rhombohedral GeS in R3m, -4.5% biaxial strain in the (0001) plane, other dimensions held by GGA-PBEsol -> softest optical mode frequency at q = 0 (negative if unstable) 105.2 cm^-1
tetragonal BaO in P4/nmm by SevenNet-0 (machine-learned potential) -> E_f -2.4 eV per atom; vs observed: BaO (Fm-3m): formation enthalpy -126 kcal/mol (298 K)
tetragonal LiAu2Sb2 in I4/mmm by GGA-PBE -> calculated band gap 0.0 eV
rhombohedral Sr3Mn2O8 in R-3m by r²SCAN -> directional harmonic mean hole mass ⟨1/mh*⟩⁻¹ 2.225 m_e, maximum local spin moment 1.681 Bohr magnetons
hexagonal TaMoSe4 in P-6m2, +2% uniaxial strain along [11-20] by PBE+D3(BJ) -> volume 21 Å³ per atom
cubic HoPtSb in F-43m by GGA-PBEsol -> E_f -1.2 eV per atom
Ca2TiSnO6 in P4/mmm by GGA-PBE -> volume 13 Å³ per atom
alpha-LiAlO2 in R-3m by GGA-PBEsol -> density 3.400 g cm⁻³, average nearest-neighbour interatomic distance 1.962 Å, unit cell dimension a 2.804 Å, c 14.19 Å, average distance from the Al site to its 6 nearest neighbors 1.916 Å; vs observed: density 3.41 g/cm³ (α), a = 2.801, c = 14.214 Å (α, NaHF2 type)
orthorhombic Se in Pmma by GGA-PBE -> B0 36 GPa; vs observed: Se (phase not stated): bulk modulus 9.1 GPa (measurement temperature between 1 and 300 K)
rhombohedral RuNi3Si4 in R3 by PET-OMat-S (machine-learned potential) -> E_f -0.5 eV per atom
Cr3Pb in Pm-3n by DFT-LDA (remark: doubtful) -> softest optical mode frequency at q = 0 (negative if unstable) 60.63 cm^-1
trigonal Pb2SnHf3O9 in P-3m1 by GGA-PBE (remark: doubtful: it includes the strain energy of another functional's geometry) -> E_f -2.5 eV per atom